DFT results

Calculations on platinum(001)/lanthanum aluminate (11−20) (rhombohedral perovskite structure) with r2SCAN+rVV10 yield an interface spacing of 1.90 Å.
Calculations on nickel(111)/strontium stannate (001) (orthorhombic perovskite structure) with r2SCAN+rVV10 yield an interface spacing of 1.29 Å.
With r2SCAN+rVV10, we obtain for cobalt(0001)/calcium tungstate (001) (scheelite structure) an interface spacing of 1.61 Å.
Calculations on silver(111)/lanthanum indate (010) (orthorhombic perovskite structure) with r2SCAN+rVV10 yield an interface spacing of 1.94 Å.
With r2SCAN+rVV10, we obtain for Cr(110) on LaPO4(001) (monazite structure) an interface spacing of 1.58 Å.
Calculations on In(101) on HfC(110) (rock salt structure) with r2SCAN+rVV10 yield an interface spacing of 2.10 Å.
Calculations on indium(101)/hafnium oxide (111) (baddeleyite structure) with r2SCAN+rVV10 yield an interface spacing of 2.22 Å.
Calculations on nickel(111)/sodium tantalate (010) (orthorhombic perovskite structure) with r2SCAN+rVV10 yield an interface spacing of 2.17 Å.
Calculations on Cr(110) on ZrC(110) (rock salt structure) with r2SCAN+rVV10 yield an interface spacing of 1.54 Å.
Calculations on Au(111) on TiO2(110) (brookite structure) with r2SCAN+rVV10 yield an interface spacing of 2.34 Å.
With r2SCAN+rVV10, we obtain for titanium nitride (001)/ceria(110) (fluorite structure) an interface spacing of 1.96 Å.
With r2SCAN+rVV10, we obtain for rhodium(001)/bismuth oxide (−101) (bismite structure) an interface spacing of 1.98 Å.
With r2SCAN+rVV10, we obtain for Cu3Au(111)/lithium niobate (11−20) (lithium niobate structure) an interface spacing of 1.89 Å.
With r2SCAN+rVV10, we obtain for CuAu(101)/magnesium gallate (001) (spinel structure) an interface spacing of 2.94 Å.
Calculations on Ni(111) on TiO2(110) (brookite structure) with r2SCAN+rVV10 yield an interface spacing of 1.74 Å.
With r2SCAN+rVV10, we obtain for Cd(0001) on LiF(110) (rock salt structure) an interface spacing of 2.88 Å.
Calculations on silver(001)/potassium tantalate (110) (cubic perovskite structure) with r2SCAN+rVV10 yield an interface spacing of 2.12 Å.
With r2SCAN+rVV10, we obtain for gold(111)/yttrium orthovanadate (110) (zircon structure) an interface spacing of 2.52 Å.
With r2SCAN+rVV10, we obtain for copper(111)/vanadium pentoxide (001) (shcherbinaite structure) an interface spacing of 1.35 Å.
Calculations on potassium(110)/lanthanum oxide (0001) (A-type sesquioxide structure) with r2SCAN+rVV10 yield an interface spacing of 2.79 Å.
Calculations on osmium(0001)/lanthanum aluminate (11−20) (rhombohedral perovskite structure) with r2SCAN+rVV10 yield an interface spacing of 1.99 Å.
Calculations on tantalum(110)/Hf-terminated strontium hafnate (101) (orthorhombic perovskite structure) with r2SCAN+rVV10 yield an interface spacing of 2.24 Å.
With r2SCAN+rVV10, we obtain for antimony(0001)/titanium dioxide (110) (brookite structure) an interface spacing of 2.50 Å.
With r2SCAN+rVV10, we obtain for niobium(110)/TiO2-terminated barium titanate (001) (cubic perovskite structure) an interface spacing of 1.81 Å.
With r2SCAN+rVV10, we obtain for rhodium(111)/beryllium oxide (10−10) (wurtzite structure) an interface spacing of 2.34 Å.
With r2SCAN+rVV10, we obtain for Bi(0001) on BeAl2O4(100) (olivine structure) an interface spacing of 2.39 Å.
With r2SCAN+rVV10, we obtain for CuAu(101) on TiO2-ended SrTiO3(001) (cubic perovskite structure) an interface spacing of 2.25 Å.
With r2SCAN+rVV10, we obtain for tungsten(110)/lithium tantalate (11−20) (lithium niobate structure) an interface spacing of 1.43 Å.
Calculations on indium(101)/alumina(100) (β-gallia structure) with r2SCAN+rVV10 yield an interface spacing of 3.21 Å.
Calculations on gold(111)/zinc metatitanate (10−14) (ilmenite structure) with r2SCAN+rVV10 yield an interface spacing of 1.92 Å.
Calculations on magnesium(0001)/strontium fluoride (111) (fluorite structure) with r2SCAN+rVV10 yield an interface spacing of 2.49 Å.
Calculations on ruthenium aluminide (110)/magnesium oxide (001) (rock salt structure) with r2SCAN+rVV10 yield an interface spacing of 2.59 Å.